DFT results

Q: What does DFT-PBEsol give for Ca2NiC2 (P-3m1)?
A: The E_f is -0.14 eV/atom.

Task: estimate the r2SCAN+rVV10 result for the (010) surface of honeycomb layered Na3SbCo2O6 (13.6 Å thick film).
Answer: E_vac − E_VBM 3.67 eV

Q: What does hybrid DFT (HSE06) give for the point defect Au_Mn in HMnNiO3 (Cmc21) (1 of 4 replaced)?
A: The substitution energy is 5.06 eV.

Q: What does r2SCAN+SOC give for the (110) surface of La2Rh2Ga (Cmce) (10.1 Å thick film)?
A: The vacuum work function is 3.08 eV.

Q: What does HSE12s give for In substituting for Cd (site 5 of 6) in MgCd6Se3Te4 (R3m) (1 in 18) (remark: doubtful)?
A: The theoretical widest DOS gap near the Fermi level EF is 0.456 eV, the total spin moment per cell is 0.366 μ_B and the highest spin moment of any atom is 0.054 μ_B.

Q: What does DFT (r2SCAN) give for the (001) surface of Fe6Co (I4/mmm) (9.8 Å thick film)?
A: The theoretical energy band gap is 0.00 eV.

Task: estimate the DFT (LDA) result for ordered Sr0.75Ca0.25PdP (Pmm2) (remark: doubtful: it includes the strain energy of another functional's geometry).
Answer: E_f -1.05 eV/atom

Q: What does r2SCAN+D3(BJ) give for VSnS2Se2 (Cm)?
A: The electronic DOS in a window of about ±0.4 eV centered on the Fermi energy is 0.418 states/eV per atom, the spin polarisation in the vicinity of the Fermi level is 64.00 % and the highest spin moment of any atom is 1.272 μ_B.

Task: estimate the EAM (force field) result for the (110) surface of Fe2Pt3Ni (P4/mmm) (5.7 Å thick film).
Answer: surface formation energy 2.60 J/m^2

Q: What does hybrid DFT (HSE06) give for Hf substituting for Ca (7-fold site) in CaGe2 (P-3m1) (1 in 12)?
A: The substitution energy is 2.22 eV.

Task: estimate the DFT (r2SCAN) result for Ca4SbTe2Br (Cccm).
Answer: CBM effective mass 0.36 m₀

Task: estimate the DFT (r2SCAN) result for Y4TaN5 (I4).
Answer: unit-cell parameter a 7.505 angstrom and length of lattice vector c 4.859 angstrom

Q: What does DFT-PBEsol give for Y3AlInN5 (Imm2) (remark: doubtful: the cell and its end members may not have kept one structure)?
A: The alloy formation enthalpy from the Immm parent compounds Y3In2N5 and Y3Al2N5 is 2.573 meV atom⁻¹.

Q: What does DFT (LDA) give for P substituting for As (site 2 of 4) in Ga6AlAs4Sb3 (P1) (1 in 8) (remark: doubtful: it includes the strain energy of another functional's geometry)?
A: The substitution energy is 0.00 eV.

Q: What does B1WC give for the point defect P_Al (q = 0) (next to 4 Sb) in ordered In0.6Al0.4P0.6Sb0.4 (Cm) (30 atoms per supercell)?
A: The theoretical widest DOS gap near the Fermi level EF is 0.593 eV and the theoretical HOMO-LUMO energy gap ΔEHL is 0.593 eV.

Task: estimate the HSE03 result for LuWO4 (P2/c).
Answer: electronic DOS in a window of about ±0.4 eV centered on the Fermi energy 0.269 states/eV per atom

Task: estimate the DFT (LDA) result for the (010) surface of Pt3S2Se2Te2 (Cm) (7.7 Å film) (remark: doubtful: it includes the strain energy of another functional's geometry).
Answer: surface formation energy 1.19 J/m^2

Task: estimate the BEEF-vdW result for the (11-20) surface of BaIrNiZn (R3m) (6.4 Å thick film) (remark: doubtful: the cells may differ in a second way, such as a distortion that only some of them made, so their differences needn't come from the stated change).
Answer: electronic DOS in a window of about ±0.2 eV centered on the Fermi energy 0.702 states/eV per atom

Task: estimate the hybrid DFT (HSE06) result for Ba substituting for K in KTaO3 (C2/c) (1 in 8).
Answer: substitution energy -1.09 eV

Task: estimate the WC result for SrPd4In (F-43m).
Answer: electronic DOS in a window of about ±0.4 eV centered on the Fermi energy 0.457 states/eV per atom

Q: What does r2SCAN+rVV10 give for a nanosheet of MoTe2 (P63mc) (N = 3 layers)?
A: The cleavage energy is 0.35 J/m^2.

Task: estimate the SCAN result for MgAl2Se2S2 (C2) (remark: doubtful: it includes the strain energy of another functional's geometry).
Answer: E_f -1.27 eV/atom

Task: estimate the hybrid DFT (HSE06) result for the point defect Na_Ca (next to 6 Ga and 2 Ni) in Ca3NiGa3 (P-1) (1 of 12 replaced).
Answer: electronic DOS in a window of about ±0.4 eV centered on the Fermi energy 0.455 states/eV per atom

Q: What does SCAN give for Hf5ZrO6 (P-6) (remark: doubtful: it includes the strain energy of another functional's geometry)?
A: The alloy formation enthalpy from the P-62m parent compounds ZrO and HfO is -2.382 meV atom⁻¹.